Computed values

| crystal | space group | system | functional | remark | result |
|---|---|---|---|---|---|
| amorphous In-Ga-Zn oxide (In:Ga:Zn = 2:2:1) | - | Ga atom (bonded to 4 O at 1.81 to 1.86 Å), defect-free, quenched sample 8 | HSE06 on r2SCAN geometries | such values missed their lab check; a learned potential made the glass | gallium-71 quadrupolar coupling C_Q 10.7 MHz |
| dissociative electron capture by gaseous HC₃N to give NCCC⁻ and atomic hydrogen | - | parent molecule: cyanoacetylene | CCSD(T)//ωB97X-D3(BJ) | not checked against measurements | thermochemical onset at 0 K 1.46 eV |
| gas-phase dissociation MoO2EtCl⁻ → MoO2Cl + C2H5⁻ | - | - | ωB97M-V//ωB97X-D3(BJ) | not checked against measurements | D(0 K) 5.30 eV |
| fluorite CaF₂ | - | Siᵢ center | r2SCAN | this charge state isn't settled | d_min(Si–F), q = +4 1.67 angstrom; d_min(Si–F), q = +2 1.82 angstrom; d_min(Si–F), q = +1 1.92 angstrom; d_min(Si–F), q = 0 2.07 angstrom; d_min(Si–F), q = -1 1.85 angstrom; d_min(Si–F), q = -2 1.96 angstrom |
| uncovered amorphous InGaZnO₄ surface | - | etch step (*Cl)2(*OH)3InCl → the surface without it + InCl3(g) (InCl3 leaving; once the site has reacted with 3 HCl), surface area of 1.16 nm² per cell | r2SCAN+rVV10 | one patch of a glass that a learned potential made | ZPE correction to ΔE_r to the separated products -0.04 eV |
| adsorbate-free Rh(111) | - | O atom (bonded to H, and to 3 Rh of the surface) of intact adsorbed OH, areal coverage of 1.01 per square nanometer | RPBE ΔSCF on r2SCAN+rVV10 geometries | - | Fermi-referenced O 1s XPS binding energy calibrated to a single measured peak 531.31 eV |
| pair of neutral Mn and Mo atoms in vacuum | - | lowest-energy electronic solution found, head-on encounter, energy as E_CM | scalar-relativistic LDA | not checked against measurements | r_min at 1 eV 1.467 angstrom; r_min at 3 eV 1.424 angstrom; r_min at 10 eV 1.327 angstrom; r_min at 30 eV 1.185 angstrom; r_min at 100 eV 0.983 angstrom; r_min at 300 eV 0.791 angstrom |
| gas-phase dissociation SiMeBr⁺ → SiBr + CH3⁺ | - | - | ωB97M-V//ωB97X-D3(BJ) | not checked against measurements | D(0 K) 4.42 eV |
| the gas-phase reaction ReO3Et → ReO3H + C2H4 | - | - | transition-state theory on PBE0-D3(BJ) | not checked against measurements | log10 of the high-pressure-limit rate constant in s⁻¹ at 200 °C -15.8; log10 of the high-pressure-limit rate constant in s⁻¹ at 300 °C -10.8; log10 of the high-pressure-limit rate constant in s⁻¹ at 400 °C -7.3 |
| 3C-SiC | #216 | vanadium substitutional on carbon, charge state +3, V relaxed off-center, resembling an interstitial–vacancy pair, free-carrier scattering neglected | HSE06 (partly with r2SCAN force constants) + T-matrix and Boltzmann transport | the same calculation in r2SCAN missed its lab check on dopants that give free carriers; the defect's scattering is probably a little low; may not be converged in the phonon mesh | κ_lat(300 K) at a defect concentration of 1×10¹⁷ cm⁻³ 538 W/m·K; phonon thermal conductivity at 300 K and a defect density of 1 × 10¹⁸ cm⁻³ 510 W/m·K; κ_lat(300 K) at a defect concentration of 1×10¹⁹ cm⁻³ 373 W/m·K; phononic thermal conductivity at 300 K with 1 × 10²⁰ defects per cubic centimeter 177 W/m·K |
| ZrO₂:(Gd,F) in the polar Pca2₁ phase, 3.12% cation-site Gd and 1.56% anion-site F | - | stress-free, one Zr₃₁GdO₆₃F SQS, homogeneous ferroelectric reversal, oxygen shifting across the cation planes via the Pbcm phase | LDA | not checked against measurements | barrier height for polarization switching 129.8 meV per formula unit; ΔE(reversed − initial), same dopant site occupancy -0.1 meV per formula unit; ferroelectric polarization P_s along c, half of the total reversal 2P_s 65.3 μC cm⁻² |
| vacancy-compensated Y-doped Pca2₁ Hf₀.₅Zr₀.₅O₂, Y on 12.5% of cation sites and vacancies on 3.12% of O sites | - | stress-free, one Hf₁₄Zr₁₄Y₄O₆₂ SQS, homogeneous ferroelectric reversal, oxygen shifting across the cation planes via the Pbcm phase | PBEsol | the same calculation in r2SCAN+rVV10 missed its lab check; real films switch at far lower fields | intrinsic coercive field from max. dE/dP along the path, forward switching 21.4 MV/cm; homogeneous-switching coercive field from the path's steepest slope, backward 28.5 MV/cm |
| regular network O atom close to the interface of amorphous Al₂O₃ on amorphous InGaZn₄O₇ | - | 1.4 Å into the amorphous InGaZn4O7 from interface 2, total charge +1, reaction: O-H → H on another O, sought towards the channel's middle | HSE06 | one path at one site in one model; not checked against measurements | energy barrier from the initial state to the transition state 0.19 eV; reverse activation energy 0.68 eV; total-energy change from initial to final state -0.49 eV |
| TaN | #187 | vacancy-mediated migration of ruthenium, occupying the N lattice site, associated with a missing N atom | PBEsol on r2SCAN geometries | not checked against measurements; may not be converged with the cell's size | E_b(solute–vacancy), with E_b > 0 for attraction 2.29 eV |
| the reaction CH3CH2CH3* → CH3CH2CH2* + H* on Sc/Si-terminated ScSi(010) (axes c < a < b) | - | - | harmonic transition-state theory on RPBE//rev-vdW-DF2 | the program warned about an electronic state; the reactant is unbound in this method, so this means little | log₁₀ of the forward rate constant k_f (s⁻¹) at 200 °C 0.1; log₁₀ of the forward rate constant k_f (s⁻¹) at 300 °C 2.3; log₁₀ of the forward rate constant k_f (s⁻¹) at 400 °C 3.9 |
| beta-Si3N4 | P63/m | P on Si's site next to a vacancy of N, charge +2, on the N site with 3 Si at 1.73 to 1.74 Å | r2SCAN | the vacancy's electrons may be shared out unevenly | Bader charge of one N atom 2.1 Å from the defect center -2.22 e; avg. Bader charge (2 N sites, 2.2 Å from defect center) -2.20 e; Bader charge of one Si atom 2.2 Å from the defect center 2.69 e; avg. Bader charge (2 N sites, 2.9 Å from defect center) -2.29 e; Bader charge of one N atom 3.0 Å from the defect center -2.31 e; Bader charge of one Si atom 3.1 Å from the defect center 3.09 e |
| Ni₂Si | #62 | stoichiometric composition | PBEsol + transition-state theory with r2SCAN vibrations | the same calculation in r2SCAN missed its lab check on diffusion in compounds; a lower path may exist | activation energy for net-transport (non-tracer) diffusion of whole formula units along the b axis at 300 °C 3.06 eV; common logarithm of the b-axis net-transport diffusivity (not the tracer value) of whole formula units in cm²/s at 100 °C -42.7; common logarithm of the b-axis net-transport diffusivity (not the tracer value) of whole formula units in cm²/s at 300 °C -28.4; common logarithm of the b-axis net-transport diffusivity (not the tracer value) of whole formula units in cm²/s at 400 °C -24.3 |
| coincidence interface of Al3Sc(111) with Ti-terminated TiN(111) | - | periodic interface cell with 1:4 surface cells, 0° between the lattices, TiN strain -3.4% × -3.4% | r2SCAN | this method missed its lab check; an idealized interface; the partner is strained, as a thick film wouldn't be | thermodynamic work of adhesion 3.97 J/m2 |
| substitutional Al_N in the a-HfO₂-based stack between TiN(001) electrodes, O excess 5.2 nm⁻² | - | 0.7 Å from the outermost atomic plane of the electrode at interface 1, coordinated by 1 Hf and 5 Ti, 8.6×10¹³ cm⁻² | HSE06 | one site in one model; the defect moves or rebonds away from this site; includes another atom's leaving its site | q_B(Al), the net Bader charge 2.01 e |
| H-terminated Si(110) (apart from the reaction site) | - | band of the twist of SiH2 bonded to two Si (mixed with the rock of SiH3 bonded to Si; one mode per cell) at the reacting site after the step Si2H6(g) → Si2H5* + H* (at two bonded surface atoms (bare Si and bare Si)), in-plane cell area of 1.3 nm² | rev-vdW-DF2 | the product may have lower forms | harmonic frequency 681 1/cm |
| gaseous LuCl | - | name: lutetium monochloride | binary-encounter-Bethe (BEB) theory on Hartree-Fock orbitals with an ωB97M-V threshold | not checked against measurements; Hartree-Fock's electronic state may differ from DFT's | σ_ion (total, electron impact, 50 eV) 8.12 Å²; σ_ion (total, electron impact, 70 eV) 8.16 Å²; σ_ion (total, electron impact, 100 eV) 7.70 Å²; σ_ion (total, electron impact, 200 eV) 6.04 Å²; σ_ion (total, electron impact, 500 eV) 3.75 Å²; σ_ion (total, electron impact, 1000 eV) 2.43 Å² |
| dissociation of PH₂Br into PHBr and H in the gas phase | - | - | ωB97M-V//ωB97X-D3(BJ) | not checked against measurements | 0 K bond dissociation energy 3.28 eV |
| gas-phase dissociation SnCpMe3 → SnMe3 + Cp | - | - | r2SCAN-D4//ωB97X-D3(BJ) | not checked against measurements | 0 K bond dissociation energy 2.26 eV |
| isolated slab with 4 metal-atom layers built from bulk Fm-3m HfO₂ in the (100) orientation | - | unpassivated | r2SCAN on r2SCAN+rVV10 geometries | not checked against measurements | bulk energy difference ΔE, parent phase minus monoclinic (P21/c) phase 233.2 meV per cation |